[PET-OMAD-S (machine-learned potential)] Al2B3P4Sb (R3m): average volume per atom = 16.2 A^3/atom
[DFT-HSE06] Heusler ZrRu2Sn, -1% biaxial strain in the (001) plane (remark: doubtful): calculated band gap Eg = 0.41 eV
[PET-OMAD-S (machine-learned potential)] Ca3Ag2 (Immm): enthalpy of formation = -0.23 eV/atom
[DFT-PBEsol] K2PtP2 (Cmcm) (remark: doubtful): effective mass of electrons = 0.15 m₀